DFT results

Q: What does r2SCAN meta-GGA give for La2PtRhP2 (P-6m2)?
A: The volume per atom is 20.9 Å³ per atom.

Q: What does r2SCAN meta-GGA give for TaNbMoSi6 (P2)?
A: The formation energy from the elements is -0.46 eV/atom.

Q: What does rSCAN give for B12SiC (R3m) (remark: doubtful: it includes the strain energy of another functional's geometry)?
A: The excess enthalpy over a mechanical mixture of R-3m B6C and R-3m B6Si is 1.330 meV atom⁻¹.

Task: estimate the PET-OMAD-S (machine-learned potential) result for Sc4GaN5 (Immm).
Answer: lowest Γ-point phonon frequency excluding acoustic modes (imaginary reported as negative) 100.8 1/cm

Q: What does DFT (PBEsol) give for Sc2VZn (P4/mmm) (remark: not the ground state; doubtful)?
A: The lowest Γ-point phonon frequency excluding acoustic modes (imaginary reported as negative) is 138.8 1/cm.

Q: What does r2SCAN meta-GGA give for ScVO3 (R3c)?
A: The magnetic moment is 0.40 Bohr magnetons per atom.

Q: What does HSE06 hybrid DFT give for Sn2GeSi (I212121)?
A: The theoretical electronic band gap is 0.27 eV.

Task: estimate the HISS result for K2BaW2O8 (R-3m).
Answer: theoretical electronic band gap 7.32 eV